DFT results

r2SCAN predicts that a pair made of substitutional Sr on the Hf site and substitutional Mg on the Hf site (Sr(Hf)–Mg(Hf)) in monoclinic HfO2 (P21/c, monoclinic) (remark: Mg_Hf–Sr_Hf(-4) may not be converged) has a binding energy (positive if they attract) (Mg_Hf(-2) + Sr_Hf(-2) → Mg_Hf–Sr_Hf(-4)) of -0.61 eV.